Crystal & System & Theory & Remark & Reaction enthalpy at 298 K [eV] \\
\hline
reaction Ru(EtCp)(dmpd)(g) + 38 O3(g) → Ru(s) + 14 CO2(g) + 38 O2(g) + 10 H2O(g) & dmpd: 2,4-dimethylpentadienyl & ωB97M(2) with measured sublimation enthalpies & the same calculation in ωB97M-V missed its lab check & -151.98 \\
reaction 2 MoOCl3(g) + 4 HI(g) → Mo(s) + MoO2Cl2(g) + 2 I2(g) + 4 HCl(g) & - & ωB97M(2) with measured sublimation enthalpies & the same calculation in ωB97M-V missed its lab check & -0.02 \\
reaction Ir(acac)(CO)2(g) + 9/2 CH3OH(g) → Ir(s) + 4 CH3CHO(g) + 7/2 HCHO(g) + H2O(g) & acac: acetylacetonate & ωB97M(2) with measured sublimation enthalpies & the same calculation in ωB97M-V missed its lab check & 3.57 \\
reaction 1/2 [RhCl(CO)2]2(g) + 1/3 H2(g) → Rh(s) + 2 CO(g) + 2/3 HCl(g) + 1/3 Cl(g) & - & CCSD(T) with measured sublimation enthalpies & - & 1.61 \\